{"compound": "In-doped wurtzite AlN with In on 50% of cation sites", "system": "stress-free, one quasi-random Al24In24N48 cell, uniform polarization reversal through the layered hexagonal structure", "method": "DFT-r2SCAN", "remark": "the same calculation in r2SCAN+rVV10 missed its lab check; real films switch at far lower fields", "intrinsic E_c from the steepest slope of the path (forward) [MV/cm]": 34.7, "E_c,int from the path's maximum slope, backward direction [MV/cm]": 34.9}
{"compound": "In-Zn-O in the amorphous phase (In:Zn at. ratio 1:1)", "system": "In atom (bonded to 5 O; to 6 O without the defect; 2.18 Å from the defect) at an O vacancy (charge 0; the missing O was bonded to 3 In and 1 Zn; nearest metals Zn at 1.9 Å, In at 2.1 Å, In at 2.2 Å, In at 2.7 Å and Zn at 3.3 Å)", "method": "HSE06 on r2SCAN geometries", "remark": "such values missed their lab check, which had only other elements; a learned potential made the glass; the structure isn't a minimum in HSE06; it may ionize in a larger cell", "¹¹⁵In nuclear quadrupole coupling constant (C_Q) [MHz]": -197}
{"compound": "reaction SiHCl2* → SiHCl* + Cl* on Ru/Si-terminated CsCl-type RuSi(110)", "method": "rev-vdW-DF2", "remark": "not checked against measurements", "surface reaction energy ΔE, each adsorbate in its own cell [eV]": 0.56}
{"compound": "aluminum- and fluorine-doped TiO2 anatase (1 Al in place of titanium and 1 F in place of oxygen in 16 formula units)", "system": "lowest arrangement found, stress-free, space group Pm", "method": "r2SCAN+rVV10", "remark": "not checked against measurements", "smallest of the lattice parameters a, b and c [angstrom]": 3.768, "length of the second-longest cell vector [angstrom]": 3.771, "longest unit-cell edge [angstrom]": 9.502, "V/f.u. [Å3]": 33.75, "maximum atomic offset with respect to the ideal structure [angstrom]": 0.17}
{"compound": "3C-silicon carbide", "space_group": "F-43m", "system": "interstitial C (C_i), in its lowest form at each charge", "method": "DFT-HSE06", "remark": "not checked against measurements", "lowest principal elastic dipole moment at charge +2 and E_F = E_v (positive sign: defect expands the lattice) [eV]": 14.0, "middle eigenvalue of the elastic dipole tensor, charge state +2, E_F at the valence band maximum (positive for lattice expansion) [eV]": 14.0, "maximum principal elastic dipole, charge +2, E_F − E_VBM = 0 (positive for expansion) [eV]": 20.5}
{"compound": "Al interstitial in a-CaMgSi2O6", "system": "charge 0, mean over cells", "method": "DFT-r2SCAN", "remark": "a learned potential made the glass; charge or spin leaves the guest in some cells", "Bader charge of Al at the transition state of migration [e]": 2.12, "net spin moment at the transition state of migration [Bohr magnetons]": 1, "shortest interatomic distance to Al at the migration transition state [angstrom]": 1.79, "saddle-point strain energy of the amorphous network during migration [eV]": 10.78}
{"compound": "[Cu(H2O)4]⁺(aq) + C3H5NO2S²⁻(aq) ⇌ [Cu(C3H5NO2S)(H2O)]⁻(aq) + 3 H2O", "system": "ligand, in any protonation state: L-cysteinate", "method": "r2SCAN-D4/SMD//B3LYP-D4 with 12 explicit outer waters", "remark": "the same calculation in ωB97M-V/SMD missed its lab check; the method's mean absolute error on like measurements is 1.9 log units", "base-10 logarithm of the binding constant K at 25 °C": 15.2}
{"compound": "dimerized (100) surface of Si0.5Ge0.5 with (2×1) periodicity and one hydrogen atom adsorbed on each dimer atom", "system": "C atom (in C4H9O; bonded to 2 H and 2 C; one of 2 alike) of reacted butanal (turned into C4H9O (with H from the slab, on Si)), coverage 0.82 per nm²", "method": "HSE06 ΔSCF on r2SCAN+rVV10 geometries", "remark": "not checked against measurements; one random arrangement of the alloy; other products may be lower", "core-level C 1s binding-energy shift (relative to C bonded to 2 H and 2 C in gaseous butanal, 1.52 and 1.52 Å from its heavy neighbours) [eV]": -1.69}